First-principles data

With RPBE, we obtain for interstitial Cl in CuAl (space group C2/m) (having pushed one Cu off its site, cell with β = 125°) (remark: not checked against measurements; a lower pair with a displaced host atom isn't counted) a formation energy relative to that of Cl's most stable site (extreme Cu-rich limit, where a native defect costs no energy) of 0.40 eV, a formation energy relative to that of Cl's most stable site (extreme Al-rich limit, where a native defect costs no energy) of 0.65 eV and a formation energy relative to that of Cl's most stable site (chemical potentials midway between their two extremes) of 0.45 eV.